{"formula": "tungsten molybdenum sulfide (WMoS4)", "case": "substitutional vanadium on the Mo site in a sheet, under +2% of biaxial strain in its plane, 16.7% V", "xc": "vdW-DF2", "remark": "doubtful: the k-mesh, or the interpolation on it, may be too coarse", "net spin magnetisation per cell [Bohr magnetons]": 0.938, "maximum local spin moment [Bohr magnetons]": 0.412}
{"formula": "GeSiW", "sg": "I4mm, no. 107", "xc": "MACE-MPA-0 (machine-learned potential)", "frequency of the lowest Γ-point optical mode (negative values denote imaginary frequencies) [cm-1]": 151.1}
{"formula": "WC-type niobium nitride", "case": "neutral N monovacancy, 36-atom cell, Nb-rich", "xc": "PET-OMAD-S (machine-learned potential)", "E_form [eV]": 1.04}
{"formula": "SnBi intermetallic", "sg": "Cmce, no. 64", "case": "(001) face, 9.7 Å film", "xc": "DFT-r2SCAN", "density of states N(E) averaged over approximately EF ± 0.2 eV [states/eV per atom]": 0.505}